Simulation summary

r²SCAN+rVV10 shifted to the HSE06 gap predicts that C10H12N2O3S (space group P-1, no. 2) has a refractive index extrapolated to infinite wavelength of 1.85, a high-frequency dielectric constant ε∞ of 3.44, a 589 nm refractive index of 1.95, a static electronic birefringence of 0.461, a birefringence Δn at 589 nm of 0.603 and an Abbe's number of 9.2. r²SCAN shifted to the HSE06 gap predicts that Ti2Pd2SnGe (titanium palladium tin germanide) (space group Pm, no. 6) has a refractive index extrapolated to infinite wavelength of 4.51, a high-frequency dielectric constant ε∞ of 20.4, a 589 nm refractive index of 5.81, a static electronic birefringence of 0.007, a birefringence Δn at 589 nm of 0.227 and a photon energy at which the direct absorption coefficient reaches 1 μm⁻¹ of 1.44 eV. When CoNaF3 (Pnma) is measured, the refractive index is 1.455 (at 589 nm). r²SCAN+U shifted to the HSE06 gap gives orthorhombic perovskite CoNaF3 a refractive index extrapolated to infinite wavelength of 1.47, a high-frequency dielectric constant ε∞ of 2.15, a 589 nm refractive index of 1.48, a static electronic birefringence of 0.004, a birefringence Δn at 589 nm of 0.004 and an Abbe's number of 70. r²SCAN+rVV10 shifted to the HSE06 gap gives RbK2BiSe3 (space group P213) a refractive index extrapolated to infinite wavelength of 2.20, a high-frequency dielectric constant ε∞ of 4.84, a 589 nm refractive index of 2.39, an Abbe's number of 6.9, a photon energy at which the direct absorption coefficient reaches 1 μm⁻¹ of 3.00 eV and a theoretical onset–gap separation (E_onset − E_gap) of 0.01 eV. r²SCAN+rVV10 shifted to the HSE06 gap gives Sb2OTe2 (space group C2/m, no. 12) a refractive index extrapolated to infinite wavelength of 3.97, a high-frequency dielectric constant ε∞ of 15.8, a 589 nm refractive index of 5.05, a static electronic birefringence of 0.297, a birefringence Δn at 589 nm of 1.694 and a photon energy at which the direct absorption coefficient reaches 1 μm⁻¹ of 0.57 eV. r²SCAN+rVV10 shifted to the HSE06 gap predicts that CH4LaNaO7P2 (space group P2_1/c, no. 14) has a refractive index extrapolated to infinite wavelength of 1.67, a high-frequency dielectric constant ε∞ of 2.78, a 589 nm refractive index of 1.68, a static electronic birefringence of 0.030, a birefringence Δn at 589 nm of 0.032 and an Abbe's number of 68. r²SCAN+rVV10 shifted to the HSE06 gap gives K3SbS4 (potassium thioantimonate) (space group Cmc2_1, no. 36) a refractive index extrapolated to infinite wavelength of 2.01, a high-frequency dielectric constant ε∞ of 4.04, a 589 nm refractive index of 2.10, a static electronic birefringence of 0.003, a birefringence Δn at 589 nm of 0.005 and an Abbe's number of 15. r²SCAN+rVV10 shifted to the HSE06 gap gives BiEu2SrNa3Sb2 (space group Amm2, no. 38) a refractive index extrapolated to infinite wavelength of 2.95, a high-frequency dielectric constant ε∞ of 8.70, a 589 nm refractive index of 3.16, a static electronic birefringence of 0.262, a birefringence Δn at 589 nm of 0.361 and a photon energy at which the direct absorption coefficient reaches 1 μm⁻¹ of 1.16 eV. r²SCAN shifted to the HSE06 gap gives PbAmF7 (space group P21) a refractive index extrapolated to infinite wavelength of 1.76, a high-frequency dielectric constant ε∞ of 3.10, a 589 nm refractive index of 2.34, a static electronic birefringence of 0.046, a birefringence Δn at 589 nm of 0.402 and a photon energy at which the direct absorption coefficient reaches 1 μm⁻¹ of 1.99 eV. r²SCAN shifted to the HSE06 gap predicts that Na2GdIO6 (space group P21/c) has a refractive index extrapolated to infinite wavelength of 1.82, a high-frequency dielectric constant ε∞ of 3.31, a 589 nm refractive index of 1.85, a static electronic birefringence of 0.004, a birefringence Δn at 589 nm of 0.004 and an Abbe's number of 41. r²SCAN+rVV10 shifted to the HSE06 gap gives ZnKPS4 (space group P2_1/m, no. 11) a refractive index extrapolated to infinite wavelength of 2.08, a high-frequency dielectric constant ε∞ of 4.33, a 589 nm refractive index of 2.15, a static electronic birefringence of 0.164, a birefringence Δn at 589 nm of 0.180 and an Abbe's number of 22. r²SCAN+rVV10 shifted to the HSE06 gap gives C12H14BiBr5N2 (space group P2_1/c, no. 14) a refractive index extrapolated to infinite wavelength of 2.00, a high-frequency dielectric constant ε∞ of 3.99, a 589 nm refractive index of 2.18, a static electronic birefringence of 0.224, a birefringence Δn at 589 nm of 0.373 and a photon energy at which the direct absorption coefficient reaches 1 μm⁻¹ of 2.49 eV. r²SCAN+rVV10 shifted to the HSE06 gap predicts that C19H24N4O3 (space group P1, no. 1) has a refractive index extrapolated to infinite wavelength of 1.71, a high-frequency dielectric constant ε∞ of 2.94, a 589 nm refractive index of 1.75, a static electronic birefringence of 0.302, a birefringence Δn at 589 nm of 0.351 and an Abbe's number of 23. r²SCAN+U shifted to the HSE06 gap predicts that CaVC2O6 (space group R-3, no. 148) has a refractive index extrapolated to infinite wavelength of 1.72, a high-frequency dielectric constant ε∞ of 2.97, a 589 nm refractive index of 1.75, a static electronic birefringence of 0.198, a birefringence Δn at 589 nm of 0.214 and an Abbe's number of 39. r²SCAN+rVV10 shifted to the HSE06 gap predicts that Li2TlInCl6 (lithium thallium indium chloride) (space group R-3, no. 148) has a refractive index extrapolated to infinite wavelength of 1.77, a high-frequency dielectric constant ε∞ of 3.15, a 589 nm refractive index of 1.81, a static electronic birefringence of 0.042, a birefringence Δn at 589 nm of 0.048 and an Abbe's number of 30. r²SCAN+U shifted to the HSE06 gap gives BaCo2(PO4)2 (space group R-3) a refractive index extrapolated to infinite wavelength of 1.75, a high-frequency dielectric constant ε∞ of 3.05, a 589 nm refractive index of 1.77, a static electronic birefringence of 0.010, a birefringence Δn at 589 nm of 0.010 and an Abbe's number of 53. r²SCAN shifted to the HSE06 gap + spin-orbit coupling gives NbRb3Po4 (space group I-43m, no. 217) a refractive index extrapolated to infinite wavelength of 2.68, a high-frequency dielectric constant ε∞ of 7.16, a 589 nm refractive index of 2.62, a photon energy at which the direct absorption coefficient reaches 1 μm⁻¹ of 1.00 eV, a theoretical onset–gap separation (E_onset − E_gap) of 0.00 eV and a photon energy at which the direct absorption coefficient reaches 10 μm⁻¹ of 1.70 eV. r²SCAN+rVV10 shifted to the HSE06 gap gives ScCl5 (scandium chloride) (space group P2/m, no. 10) a refractive index extrapolated to infinite wavelength of 1.78, a high-frequency dielectric constant ε∞ of 3.17, a 589 nm refractive index of 1.82, a static electronic birefringence of 0.126, a birefringence Δn at 589 nm of 0.130 and an Abbe's number of 27. r²SCAN+rVV10 shifted to the HSE06 gap gives C12H12AgCuN3O7 (space group P-1, no. 2) a refractive index extrapolated to infinite wavelength of 1.71, a high-frequency dielectric constant ε∞ of 2.93, a 589 nm refractive index of 1.74, a static electronic birefringence of 0.357, a birefringence Δn at 589 nm of 0.389 and an Abbe's number of 33. r²SCAN+U shifted to the HSE06 gap gives BaMnP2O7 (space group P21/c) a refractive index extrapolated to infinite wavelength of 1.65, a high-frequency dielectric constant ε∞ of 2.71, a 589 nm refractive index of 1.66, a static electronic birefringence of 0.019, a birefringence Δn at 589 nm of 0.020 and an Abbe's number of 69. r²SCAN+rVV10 shifted to the HSE06 gap predicts that Ba8AuSb5 (barium gold antimonide) (space group I-4, no. 82) has a refractive index extrapolated to infinite wavelength of 3.22, a high-frequency dielectric constant ε∞ of 10.4, a 589 nm refractive index of 3.63, a static electronic birefringence of 0.205, a birefringence Δn at 589 nm of 0.069 and a photon energy at which the direct absorption coefficient reaches 1 μm⁻¹ of 1.30 eV. r²SCAN+rVV10 shifted to the HSE06 gap gives C10H12CdO8 (space group C2/c, no. 15) a refractive index extrapolated to infinite wavelength of 1.70, a high-frequency dielectric constant ε∞ of 2.91, a 589 nm refractive index of 1.74, a static electronic birefringence of 0.143, a birefringence Δn at 589 nm of 0.156 and an Abbe's number of 31. r²SCAN shifted to the HSE06 gap gives PbCdF6 (space group R-3) a refractive index extrapolated to infinite wavelength of 1.57, a high-frequency dielectric constant ε∞ of 2.47, a 589 nm refractive index of 1.59, a static electronic birefringence of 0.014, a birefringence Δn at 589 nm of 0.015 and an Abbe's number of 35. r²SCAN shifted to the HSE06 gap predicts that K3Y2RhO6 (space group C2/m) has a refractive index extrapolated to infinite wavelength of 1.93, a high-frequency dielectric constant ε∞ of 3.74, a 589 nm refractive index of 1.98, a static electronic birefringence of 0.106, a birefringence Δn at 589 nm of 0.122 and an Abbe's number of 28.